DFT results

When a Zn atom (bonded to 4 O; 2.57 Å from the defect) at interstitial H (charge +1; as a hydroxyl; nearest metals Zn at 2.5 Å, Zn at 2.5 Å, Zn at 2.6 Å, In at 2.7 Å and In at 3.2 Å) in amorphous In-Ga-Zn oxide (In:Ga:Zn = 2:1:3) is calculated with r2SCAN (remark: such values missed their lab check; a learned potential made the glass; includes a lasting rearrangement of the glass; the sign means little, as η is near 1), the C_Q(⁶⁷Zn) is -22.9 MHz and the quadrupolar asymmetry parameter η_Q is 0.90. When a Zn atom (bonded to 4 O; 3.61 Å from the defect) at an O vacancy holding two H (charge +2; as one H on metal and a hydroxyl; the missing O was bonded to 1 In and 3 Zn; nearest metals Zn at 1.9 Å, Zn at 2.0 Å, In at 2.2 Å, Zn at 2.2 Å and Zn at 2.8 Å) in amorphous In-Zn oxide (In:Zn = 1:2) is calculated with HSE06 on r²SCAN geometries (remark: such values missed their lab check; a learned potential made the glass), the C_Q(⁶⁷Zn) is 36.3 MHz. We ran LAK on r²SCAN geometries on a Zn atom (bonded to 4 O; 3.59 Å from the defect) (the lower in coupling of 2 such) at an O vacancy (charge +2; the missing O was bonded to 1 In and 3 Zn; nearest metals Zn at 2.4 Å, Zn at 2.5 Å, Zn at 2.7 Å, Zn at 3.1 Å and In at 3.1 Å) in amorphous In-Zn oxide (In:Zn = 1:5) (remark: such values missed their lab check; a learned potential made the glass; includes a lasting rearrangement of the glass) and found that its C_Q(⁶⁷Zn) is 13.6 MHz. When a Zn atom (bonded to 4 O; 3.94 Å from the defect) at an O vacancy holding one H (charge +1; as H on metal; the missing O was bonded to 1 Ga and 3 Zn; nearest metals Ga at 1.7 Å, Zn at 2.0 Å, Zn at 2.3 Å, Zn at 2.4 Å and Zn at 3.4 Å) in gallium zinc oxide (amorphous, 1 Ga per 5 Zn) is calculated with LAK on r²SCAN geometries (remark: such values missed their lab check; a learned potential made the glass), the C_Q(⁶⁷Zn) is -19.5 MHz. When a Zn atom (bonded to 4 O; 3.60 Å from the defect) at interstitial H (charge +1; as a hydroxyl; nearest metals Zn at 2.4 Å, Zn at 2.6 Å, Ga at 2.6 Å, In at 2.8 Å and Ga at 2.8 Å) in amorphous In-Ga-Zn-O (In:Ga:Zn = 1:1:2) is calculated with HSE06 on r²SCAN geometries (remark: such values missed their lab check; a learned potential made the glass), the C_Q(⁶⁷Zn) is 23.4 MHz. When a Zn atom (bonded to 4 O; 2.65 Å from the defect) at interstitial H (charge -1; as a hydroxyl; nearest metals Zn at 2.4 Å, Zn at 2.4 Å, Zn at 2.6 Å, Zn at 2.7 Å and Zn at 3.2 Å) in gallium zinc oxide (amorphous, 1 Ga per 1 Zn) is calculated with HSE06 on r²SCAN geometries (remark: such values missed their lab check; a learned potential made the glass; metals trap two of the electrons; includes a lasting rearrangement of the glass), the C_Q(⁶⁷Zn) is 20.8 MHz. When a Zn atom (bonded to 4 O; to 5 O without the defect; 2.51 Å from the defect) at an O vacancy with one H 3.9 Å away (charge -1; as H on metal; the missing O was bonded to 1 In, 2 Ga and 1 Zn; the metals nearest to the vacant site are Ga at 1.8 Å, In at 2.0 Å, In at 2.2 Å, Zn at 2.5 Å and In at 3.2 Å) in amorphous In-Ga-Zn oxide (In:Ga:Zn = 1:2:1) is calculated with HSE06 on r²SCAN geometries (remark: such values missed their lab check; a learned potential made the glass; the structure isn't a minimum in HSE06; metals trap two of the electrons, and in HSE06 such forms are almost never as stable as charge +1), the C_Q(⁶⁷Zn) is 21.0 MHz. We ran HSE06 on r²SCAN geometries on a Zn atom (bonded to 4 O; 3.88 Å from the defect) at an O vacancy (charge 0; the missing O was bonded to 1 Ga and 2 Zn; nearest metals Ga at 1.5 Å, Zn at 1.5 Å, Zn at 2.1 Å, Ga at 3.2 Å and Zn at 3.4 Å) in gallium zinc oxide (amorphous, 1 Ga per 2 Zn) (remark: such values missed their lab check; a learned potential made the glass) and found that its C_Q(⁶⁷Zn) is 21.0 MHz.